First-principles data

formula & space group & case & method & remark & result \\
\hline
Al1 In1 Mn2 N1 & P4/mmm, no. 123 & - & PBEsol & - & magnetic moment per atom 1.06 μB/atom \\
Ba3 Ge2 Hg4 & C2/m, no. 12 & - & PBEsol & - & average volume per atom 29.7 Å³/atom \\
Al1 B2 Ga1 P4 & P3m1, no. 156 & - & rVV10 & doubtful: it includes the strain energy of another functional's geometry & heat of formation -0.19 eV atom⁻¹ \\
Ag1 Cd1 In1 Se3 & Cm, no. 8 & Cm-type order, 57% pairs of dissimilar atoms & TM & doubtful: it includes the strain energy of another functional's geometry & energy relative to the Cm ordering with 71% unlike pairs 4.379 meV/atom \\
S6 Sn2 W1 & R$\bar{3}$, no. 148 & - & HSE06 & - & computed band-gap energy 0.00 eV \\
K1 S2 Sc1 & P6$_3$/mmc, no. 194 & - & MACE-MPA-0 (machine-learned potential) & - & lowest zone-center optical phonon frequency (negative if imaginary) 54.47 cm⁻¹ \\
Ag2 Ba1 O3 Se1 Si1 & Cmm2, no. 35 & - & DD-RSH-CAM & - & computed band-gap energy 2.11 eV \\
TaOsAgO6 & P312 & - & rMS-RPBEl & - & DOS within ~0.2 eV of E$_F$ 0.289 states/eV per atom; spin polarization near E$_F$ 76.16 %; maximum atom-resolved spin moment 1.438 μ_B \\
Mg4 O8 Si1 Sn1 & P3m1, no. 156 & +2% axial strain in the [1$\bar{1}$00] direction & PET-OMAD-S (machine-learned potential) & - & strain energy E$_s$ 0.644 meV/atom; uniaxial normal stress (compression negative) 0.555 GPa \\
Co1 P2 Ru1 & P2$_1$/m, no. 11 & +1% uniaxial deformation along [010], cell otherwise fixed & vdW-DF2 & - & DOS within ~0.2 eV of E$_F$ 0.332 states/eV per atom \\
InSnCu2 & P-3m1 & P-3m1 order with 75% unlike pairs & HSE06 & doubtful: it includes the strain energy of another functional's geometry & energy relative to the P$\bar{3}$m1 ordering with 50% unlike pairs -1.142 meV/atom \\
ZrTaMo2S8 & Pmm2 & +1% biaxial strain in the (010) plane & rev-vdW-DF2 & - & DOS within ~0.4 eV of E$_F$ 0.544 states/eV per atom; strain energy E$_s$ 2.446 meV/atom; mean biaxial stress (tension positive) 2.158 GPa \\